DFT results

When Cs3BrI2 (No. 12) (+1% (010) biaxial strain) is calculated with GGA-PBEsol, the effective mass of electrons is 0.28 m₀.

We ran LDA on Al2SbAs (P-4m2) and found that its effective mass of electrons is 0.14 m₀.

We ran PBE+D3(BJ) on Sb2Sc2Se3Te3 (No. 6) (remark: doubtful: the gap is so narrow that the bands may be inverted) and found that its effective mass of electrons is 0.48 m₀.

We ran LDA on GeBi3SbS7 (No. 156) (-2% (0001) biaxial strain) (remark: doubtful: the gap is so narrow that the bands may be inverted) and found that its effective mass of electrons is 0.16 m₀.

We ran GGA-PBEsol on Al2InAs2Sb (No. 156) (remark: doubtful: the gap is so narrow that the bands may be inverted) and found that its effective mass of electrons is 0.04 m₀.

When the lanthanum gallium aluminum oxide LaGaAl2O6 (No. 146) is calculated with r2SCAN+rVV10, the effective mass of electrons is 0.40 m₀.

When sulfuric acid (No. 19) is calculated with r2SCAN+D3(BJ), the effective mass of electrons is 0.55 m₀.

When HfGeTe4 (No. 36) (+1.5% (010) biaxial strain, out-of-plane dimension fixed) is calculated with PBE+D3(BJ) (remark: doubtful: the gap is so narrow that the bands may be inverted), the effective mass of electrons is 0.28 m₀.